Relaxed structures from a DFT study of the reaction Co(iPr-amd)2* → Co(CH3CH(CH2)NC(CH3)NCH(CH3)CH3)(iPr-amd)* + H* on Co/Si-terminated CoSi(100) precovered with 5.1 Cl per nm²

They can include metastable forms and reference structures, such as a clean host or a free molecule. Learned potentials proposed many of the starting structures, and made any amorphous part.

A slab (Cl8Co64Si64), relaxed in rev-vdW-DF2 with the first 64 atoms held:
136
Lattice="12.4992 0 0 0 12.4992 0 0 0 30" pbc="T T F"
Co 0 2.219 6
Co 6.25 2.219 6
Co 3.125 5.344 6
Co 9.374 5.344 6
Co 0 8.469 6
Co 6.25 8.469 6
Co 3.125 11.594 6
Co 9.374 11.594 6
Si 0.983 0 6.055
Si 7.232 0 6.055
Si 4.107 3.125 6.055
Si 10.357 3.125 6.055
Si 0.983 6.25 6.055
Si 7.232 6.25 6.055
Si 4.107 9.374 6.055
Si 10.357 9.374 6.055
Si 4.687 0.58 6.874
Si 10.937 0.58 6.874
Co 2.468 1.562 6.929
Co 8.718 1.562 6.929
Si 1.562 3.704 6.874
Si 7.812 3.704 6.874
Co 5.593 4.687 6.929
Co 11.842 4.687 6.929
Si 4.687 6.829 6.874
Si 10.937 6.829 6.874
Co 2.468 7.812 6.929
Co 8.718 7.812 6.929
Si 1.562 9.954 6.874
Si 7.812 9.954 6.874
Co 5.593 10.937 6.929
Co 11.842 10.937 6.929
Co 4.687 2.468 8.21
Co 10.937 2.468 8.21
Co 1.562 5.593 8.21
Co 7.812 5.593 8.21
Co 4.687 8.718 8.21
Co 10.937 8.718 8.21
Co 1.562 11.842 8.21
Co 7.812 11.842 8.21
Si 0.58 1.562 8.264
Si 6.829 1.562 8.264
Si 3.704 4.687 8.264
Si 9.954 4.687 8.264
Si 0.58 7.812 8.264
Si 6.829 7.812 8.264
Si 3.704 10.937 8.264
Si 9.954 10.937 8.264
Co 5.344 0 9.139
Co 11.594 0 9.139
Si 3.125 0.983 9.084
Si 9.374 0.983 9.084
Co 2.219 3.125 9.139
Co 8.469 3.125 9.139
Si 0 4.107 9.084
Si 6.25 4.107 9.084
Co 5.344 6.25 9.139
Co 11.594 6.25 9.139
Si 3.125 7.232 9.084
Si 9.374 7.232 9.084
Co 2.219 9.374 9.139
Co 8.469 9.374 9.139
Si 0 10.357 9.084
Si 6.25 10.357 9.084
Co 0.019 2.216 10.429
Co 6.265 2.223 10.419
Co 3.149 5.352 10.415
Co 9.392 5.359 10.421
Co 0.009 8.464 10.422
Co 6.278 8.469 10.421
Co 3.135 11.589 10.412
Co 9.389 11.59 10.416
Si 4.116 3.124 10.492
Si 10.367 3.119 10.482
Si 0.985 6.238 10.488
Si 7.243 6.252 10.483
Si 4.114 9.363 10.474
Si 10.359 9.351 10.503
Si 0.979 12.492 10.486
Si 7.234 12.497 10.468
Si 4.698 0.572 11.317
Si 10.956 0.564 11.327
Co 2.495 1.532 11.3
Co 8.736 1.548 11.307
Si 1.585 3.68 11.298
Si 7.818 3.674 11.327
Co 11.873 4.64 11.335
Co 5.59 4.684 11.325
Si 4.719 6.805 11.323
Si 10.945 6.804 11.336
Co 2.489 7.768 11.338
Si 1.574 9.929 11.306
Si 7.829 9.928 11.31
Co 5.594 10.908 11.331
Co 11.856 10.897 11.34
Co 8.733 7.791 11.385
Co 4.75 2.522 12.626
Co 10.975 2.505 12.601
Co 1.638 5.591 12.582
Co 7.832 5.571 12.559
Co 4.73 8.719 12.562
Co 10.953 8.727 12.633
Co 7.812 11.85 12.553
Co 1.578 11.865 12.584
Si 0.581 1.534 12.842
Si 6.838 1.509 12.776
Si 3.737 4.669 12.846
Si 9.94 4.676 12.78
Si 0.562 7.785 12.766
Si 6.848 7.766 12.822
Si 3.677 10.907 12.755
Si 9.938 10.915 12.75
Si 3.21 0.937 13.449
Co 2.231 3.049 13.396
Co 11.635 6.154 13.41
Co 2.209 9.308 13.422
Si 9.462 0.904 13.472
Co 8.487 2.985 13.492
Si 0.149 4.025 13.544
Si 3.247 7.171 13.534
Co 8.469 9.323 13.506
Si 6.33 10.263 13.513
Co 5.296 12.447 13.454
Co 11.554 12.423 13.464
Si 6.342 4.049 13.559
Co 5.369 6.136 13.561
Si 0.116 10.269 13.551
Si 9.511 7.141 13.718
Cl 7.359 3.349 15.446
Cl 2.459 8.031 15.407
Cl 5.559 11.117 15.396
Cl 11.979 4.897 15.45
Cl 8.718 9.975 15.549
Cl 11.972 11.204 15.454
Cl 5.402 6.297 15.711
Cl 8.982 6.628 15.683
